First-principles data

Crystal, Symmetry, System, Functional, Remark, Result
tetragonal MnScGe, "P4/nmm, no. 129", "(001) slab, 13.4-Å-thick slab", HSE03, doubtful, work function 2.92 eV
monoclinic Ga4Cu2P2SeS3, "C2, no. 5", -, PET-OMAD-S (machine-learned potential), -, energy of formation -0.51 eV/atom
rhombohedral Bi2Sr3, "R-3c, no. 167", "neutral H interstitial defect (H(i)), calculated in a cell of 30 atoms", DFT (PBEsol), -, theoretical widest gap near the Fermi level 0.354 eV; theoretical gap between filled and empty levels 0.138 eV
cubic FeRu2Ta, "Fm-3m, no. 225", -, OFR2, -, net moment 1.16 μB/atom
tetragonal CdPb4S5, "I4/m, no. 87", -, r2SCAN meta-GGA, -, theoretical band gap 1.23 eV
hexagonal Ga2Ti6As, "P-62m, no. 189", "substitutional Li impurity at the Ga site (Li(Ga)), dopant: Li, 16.7%", DFT (PBEsol), -, density of states within about 0.4 eV of the Fermi level 0.996 states/eV per atom
tetragonal Zn4Y3Sr, "P4/mmm, no. 123", "neutral H interstitial defect (H(i)), calculated in a cell of 32 atoms", r2SCAN meta-GGA, -, largest shift of a host atom 0.079 Å
monoclinic Nb2YO6, "C2/m, no. 12", "(010) slab, 3.8-Å-thick slab", DFT (PBEsol), -, surface energy 0.75 J/m2
Ti3Ir, Immm, "neutral Ti vacancy (site 1 of 2), 36-atom cell", r2SCAN meta-GGA, -, mean outward shift of the defect site's first shell of neighbours 0.002 Å; largest shift of a host atom 0.089 Å
monoclinic Hg3MgSTe3, "Pm, no. 6", -, MACE-MPA-0 (machine-learned potential), -, elastic Debye temperature 152.0 K
monoclinic Lu2Ge2O7, "C2/m, no. 12", -, HSE06 hybrid DFT, -, theoretical widest gap near the Fermi level 5.751 eV; theoretical gap between filled and empty levels 5.751 eV
tetragonal TiSrO3, -, "substitutional Lu impurity at the Ti site (Lu(Ti)), 1/8 substitution", DFT (PBEsol), "doubtful: the moment doesn't fit the electron count, so bands are partly filled on this k-mesh", net spin moment of the cell 0.504 μB; largest spin moment on one atom 0.030 μB
In3GaSb4, C2, "Se substituting for Sb (site 1 of 2), 1 in 12", r2SCAN meta-GGA, -, density of states within about 0.4 eV of the Fermi level 0.383 states/eV per atom
orthorhombic InIrSc2O8, "Cmmm, no. 65", "neutral Ir-on-Sc antisite defect (Ir(Sc)), calculated in a cell of 24 atoms", MVS, -, density of states within about 0.4 eV of the Fermi level 0.479 states/eV per atom
orthorhombic V5Ti, "Cmmm, no. 65", "(100) slab, 4.3-Å-thick slab", DFT (PBEsol), -, work function 4.40 eV
tetragonal Ir2Mg2Si, "P4/mbm, no. 127", "(100) slab, 12.2-Å-thick slab", r2SCAN meta-GGA, -, mean distance to the nearest neighbour 2.455 Å; distance between the film's outermost nuclei 11.31 Å; shortest distance between two atoms 2.216 Å